| Compound | System | Theory | Remark | Stable charge across the gap of GaN [e] |
|---|---|---|---|---|
| Si_Ga defect near the interface of Si3N4 with the polar faces of GaN | 0.8 Å from the Si3N4/Ga-face GaN(0001) interface (interface 1), on the GaN side | hybrid DFT (HSE06) | one site in one model; shallow levels aren't counted | 1 |
| Ga dangling bond with three N back-bonds where Mg replaces the Ga, near the SiO2/GaN interface on the polar faces | 0.7 Å from the SiO2/Ga-face GaN(0001) interface (interface 1), on the GaN side | DFT (r2SCAN) | one site in one model; shallow levels aren't counted | 0.00 |